DFT results

| formula | symmetry | case | method | remark | result |
|---|---|---|---|---|---|
| AuIn2 | - | (111) film, about 11 Å thick, with Si for the outermost In | LDA | - | N(E) within ~0.2 eV of E_F 0.344 states/eV per atom |
| silver | - | - | PBE | - | N(E) within ~0.2 eV of E_F 0.275 states/eV per atom; ⟨v_F⟩ 13.90 10⁵ m/s |
| W2Ni | I4/mmm, no. 139 | (100) facet, 8.0 Å film | PBE | - | N(E) within ~0.2 eV of E_F 0.923 states/eV per atom |
| orthorhombic nickel germanide | - | - | r2SCAN | - | N(E) within ~0.2 eV of E_F 0.304 states/eV per atom |
| TiTaSi4 | Amm2, no. 38 | (010) facet, 5.3 Å film | PBE | - | N(E) within ~0.2 eV of E_F 0.635 states/eV per atom |
| nickel monosilicide | Pmmn, no. 59 | (110) facet, 11.0 Å film | PBE | - | N(E) within ~0.2 eV of E_F 0.224 states/eV per atom |
| Mg3Cd | - | (111) thin film, about 8 Å thick, with Ag for the outermost Cd | revPBE | doubtful | N(E) within ~0.2 eV of E_F 0.490 states/eV per atom |
| B2 PtAl | - | (110) facet, 8.7 Å film | LDA | - | N(E) within ~0.2 eV of E_F 0.361 states/eV per atom |
| Fe2SSe | P4mm, no. 99 | - | rev-vdW-DF2 | - | N(E) within ~0.2 eV of E_F 0.632 states/eV per atom; ⟨v_F⟩ 2.734 10⁵ m/s |
| PtCuAl4 | I422, no. 97 | (100) facet, 9.2 Å film | PBE | - | N(E) within ~0.2 eV of E_F 0.318 states/eV per atom |
| Sn4Ge3 | C2/m, no. 12 | (001) facet, 12.1 Å film | LDA | - | N(E) within ~0.2 eV of E_F 0.422 states/eV per atom |
| hafnium nitride | P63/mmc, no. 194 | - | rev-vdW-DF2 | - | N(E) within ~0.2 eV of E_F 0.257 states/eV per atom |